{"compound": "pristine Ru(0001)", "system": "hexafluoroacetylacetone (enol) adsorbed, cell footprint 1.01 nm²", "method": "RPBE//r2SCAN+rVV10", "remark": "not checked against measurements", "molecular adsorption energy (negative if bound) [eV]": 0.00}